Compound & System & Method & Ir 4f7/2 binding energy (referenced to the Fermi level, calibrated to one measured line) [eV] & Ir 4f7/2 BE shift from the substrate signal [eV] \\
\hline
adsorbate-free Ir(111) & surface Ir atom (bonded to 9 Ir, and to N of the adsorbate; 0.2 Å above the adsorbate-free surface's top heavy atom) beside intact adsorbed N2, coverage = 0.98/nm2 & RPBE ΔSCF on r2SCAN+rVV10 geometries & 60.93 & 0.12 \\